Computed values

compound  symmetry  case  theory  remark  substitution energy E_sub [eV]
InAl4P2As3  I-4m2  zinc replacing indium, 1 in 5  MS0  doubtful: it includes the strain energy of another functional's geometry  0.69
barium gallium oxide (BaGa4O7)  Pmn2_1  cadmium replacing gallium (site 1 of 2), 1 in 16  PBEsol  -  4.49